First-principles data

## cubic CrCo3S4 (space group P-43m)
PBEsol+DMFT results
long-time d-shell moment in the paramagnet (maximum over sites): 0.433 μB
largest instantaneous d-electron local moment: 1.928 μB
m*/m_band: 1.591

## rhombohedral Co2Pt3Ni2 (space group R3m)
PBEsol+DMFT results
long-time d-shell moment in the paramagnet (maximum over sites): 1.473 μB
largest instantaneous d-electron local moment: 1.851 μB
m*/m_band: 3.112

## BaCo2Ge (space group P63/mmc), at 1.5 GPa
PBEsol+DMFT results
long-time d-shell moment in the paramagnet (maximum over sites): 0.486 μB
largest instantaneous d-electron local moment: 1.423 μB
m*/m_band: 1.772

## orthorhombic NiCN2 (space group Cmcm)
PBEsol+DMFT results
long-time d-shell moment in the paramagnet (maximum over sites): 1.698 μB
largest instantaneous d-electron local moment: 1.788 μB

## Zr3Pt2NiSi3 (space group P3m1)
PBEsol+DMFT results
long-time d-shell moment in the paramagnet (maximum over sites): 0.025 μB
largest instantaneous d-electron local moment: 1.022 μB

## rhombohedral TaAlCo3Cu (space group R3m)
PBEsol+DMFT results
long-time d-shell moment in the paramagnet (maximum over sites): 0.355 μB
largest instantaneous d-electron local moment: 1.467 μB
m*/m_band: 1.544

## tetragonal Co2Al3 (space group I4/mmm), under an applied pressure of 4.5 GPa
PBEsol+DMFT results
long-time d-shell moment in the paramagnet (maximum over sites): 0.284 μB
largest instantaneous d-electron local moment: 1.323 μB
m*/m_band: 1.580

## cubic Cr3Co (space group Pm-3n)
PBEsol+DMFT results
long-time d-shell moment in the paramagnet (maximum over sites): 0.357 μB
largest instantaneous d-electron local moment: 1.992 μB
m*/m_band: 1.469

## MoWTl2O8 (space group Immm)
PBEsol+DMFT results
long-time d-shell moment in the paramagnet (maximum over sites): 0.651 μB
largest instantaneous d-electron local moment: 1.686 μB
m*/m_band: 1.565

## tetragonal NaLi2CrO4 (space group I-42m)
PBEsol+DMFT results
long-time d-shell moment in the paramagnet (maximum over sites): 0.992 μB
largest instantaneous d-electron local moment: 1.799 μB
m*/m_band: 2.239

## cubic LiZrCoSi (space group F-43m)
PBEsol+DMFT results
long-time d-shell moment in the paramagnet (maximum over sites): 0.031 μB
largest instantaneous d-electron local moment: 1.386 μB

## tetragonal ScMn3Ag12 (space group P4/mmm)
PBEsol+DMFT results
remark: not the ground state
long-time d-shell moment in the paramagnet (maximum over sites): 3.861 μB
largest instantaneous d-electron local moment: 3.916 μB